We ran DFT-r2SCAN on Zn2Si2As3P (C2, #5) and found that its E_f is -0.3 eV per atom.
We ran r2SCAN+rVV10 on Sm2CoGa3 (Pmm2) and found that its E_f is -0.6 eV per atom.
We ran DFT-r2SCAN on Pt2MnSi (Pnma, #62) and found that its E_f is -0.7 eV per atom.
We ran r2SCAN+rVV10 on weberite-type Gd3NbO7 (Cmcm, #63) and found that its E_f is -3.6 eV per atom.
We ran DFT-r2SCAN on Gd2NBr3 (P-1) and found that its E_f is -2.1 eV per atom.
We ran DFT-r2SCAN on Li3CoFe2O6 (C2/m, #12) and found that its E_f is -1.8 eV per atom.
When InB3O6 (Ibam) is calculated with DFT-HSE06, the E_f is -2.2 eV per atom.
When ErMoB3 (P21/m, #11) is calculated with DFT-r2SCAN, the E_f is -0.7 eV per atom.